First-principles data

Cd3S2Te(11-20) surface in P3m1, 10.7 Å slab by HSE06 hybrid DFT => CBM depth below vacuum 3.95 eV
SiBi3O7 in P63, neutral Si vacancy, 44-atom cell by DFT-LDA => D(E) averaged from about 0.4 eV below to about 0.4 eV above EF 0.096 states/eV per atom
TiIrCoSi(110) surface in F-43m, 8.3 Å slab by r2SCAN meta-GGA (remark: not the ground state) => WF 4.51 eV
Fe3Al (triiron aluminide) in Fm-3m, Zn dopant on a Fe site (Zn(Fe)) (next to 8 Fe), 1/24 substitution by DFT (PBEsol) => substitution energy 0.43 eV
Cr6GaAs in Pm-3, Hg dopant on a Ga site (Hg(Ga)), 1/4 substitution by LAK (remark: doubtful: it includes the strain energy of another functional's geometry) => substitution energy 3.83 eV
PtGe2 in Fm-3m, (110) surface, 10.6 Å film by HSE06 hybrid DFT => D(E) averaged from about 0.2 eV below to about 0.2 eV above EF 0.282 states/eV per atom
YRh2Sn(10-10) surface in P63/mmc, 7.7 Å slab by HSE06 hybrid DFT => WF 3.67 eV
HfZrV2Se8 in C2/m by rVV10 => D(E) averaged from about 0.4 eV below to about 0.4 eV above EF 0.559 states/eV per atom, largest local spin magnetic moment μ_spin 1.267 μ_B